First-principles data

Task: estimate the r2SCAN meta-GGA result for hexagonal W4VC5 (space group P-6m2).
Answer: volume 10.2 Å³/atom

Q: What does HSE06 hybrid DFT give for orthorhombic Sc4AgAl3 (space group Pmmm)?
A: The lowest optical phonon at the zone centre (negative if imaginary) is 21.81 cm⁻¹.

Task: estimate the PBEsol+DMFT result for orthorhombic Mg4MnRu3Al4 (space group Immm).
Answer: calculated band gap 0.00 eV

Q: What does HSE06 hybrid DFT give for RbSnInBr4Cl2 (space group C2) (-1.6% biaxial strain in the (001) plane)?
A: The calculated smallest direct gap is 3.346 eV.

Q: What does GGA-PBEsol give for cubic Sc4Pt4BiSb3 (space group P-43m)?
A: The bulk modulus is 122 GPa.

Task: estimate the HSE06 hybrid DFT result for MgCd2ZnTe4 (space group R3m).
Answer: calculated band gap 1.73 eV

Task: estimate the SOGGA11 result for TiPtPd2 (space group Cmcm) (on the lattice of TiPtNi2).
Answer: density of states within about 0.2 eV of the Fermi level 0.335 states/eV per atom

Q: What does DFT-LDA give for orthorhombic Sn2Ge4SiC (space group Fmm2)?
A: The volume is 20.8 Å³/atom.

Task: estimate the vdW-DF2 result for Zn6S5Te (space group Cm) (remark: doubtful: it includes the strain energy of another functional's geometry).
Answer: formation energy -0.81 eV/atom

Q: What does HSE06 hybrid DFT give for rhombohedral ordered ZnS0.75Te0.25 (space group R3m) (-4.5% [0001] uniaxial strain)?
A: The calculated band gap is 1.43 eV.

Task: estimate the r2SCAN meta-GGA result for tetragonal YInSc2Te2 (space group P4mm) (ε_biax = +0.8% in the (001) plane).
Answer: volume 26.8 Å³/atom

Q: What does r2SCAN meta-GGA give for orthorhombic MgCd2Se3 (space group Cmc21)?
A: The calculated smallest direct gap is 1.826 eV.

Task: estimate the GGA-PBEsol result for Nb3V3Al2 (space group I4mm).
Answer: bulk modulus 163 GPa

Task: estimate the GGA-PBEsol result for tetragonal HfNbSn (space group I4/mmm) (remark: without LO-TO splitting).
Answer: highest zone-center phonon 247 cm-1

Q: What does rVV10 give for Sr2HgI4 (space group R-3m)?
A: The hole mass (harmonic mean over directions) is 0.694 m_e, the shear modulus (Hill average) is 5.95 GPa, the Young's modulus (Hill average) is 15.43 GPa, the elastic constant C11 is 23.26 GPa and the elastic constant C12 is 7.34 GPa.

Q: What does GGA-PBEsol give for tetragonal KBiTi2O6 (space group P4mm)?
A: The volume is 12.4 Å³/atom.

Task: estimate the PET-OMAD-S (machine-learned potential) result for ZnAl3 (space group P-6m2).
Answer: shear modulus (Hill average) 10.66 GPa, Young's modulus (Hill average) 30.58 GPa, elastic constant C11 106.0 GPa, elastic constant C12 68.85 GPa, elastic constant C13 56.97 GPa and elastic constant C33 126.2 GPa

Task: estimate the r2SCAN meta-GGA result for cubic ReO3 (at 3 GPa) (remark: without LO-TO splitting).
Answer: highest zone-center phonon 729 cm-1

Task: estimate the MS-B86bl result for TlPF6 (space group R-3).
Answer: formation energy -2.34 eV/atom

Task: estimate the HSE06 hybrid DFT result for ZrTi2TaN4 (space group R3m).
Answer: calculated band gap 0.00 eV

Task: estimate the rVV10 result for trigonal Sn3Se4Te2 (space group P-3m1) (-1.6% [11-20] uniaxial strain).
Answer: volume 28.7 Å³/atom

Q: What does r2SCAN meta-GGA give for hexagonal PdAg (space group P-6m2)?
A: The lowest optical phonon at the zone centre (negative if imaginary) is 76.76 cm⁻¹, the resistivity from phonons at 300 K (in the basal plane) is 3.951 μΩ cm, the resistivity from phonons at 300 K (along c) is 2.882 μΩ cm, the electron-phonon coupling constant λ is 0.149 and the electrons' mean free path at 300 K is 34.52 nm.

Task: estimate the GGA-PBEsol result for tetragonal SrRhZnAl2 (space group I4mm).
Answer: formation energy -0.47 eV/atom

Task: estimate the vdW-DF2 result for tetragonal LiAgGa2S4 (space group I-42m).
Answer: bulk modulus 47 GPa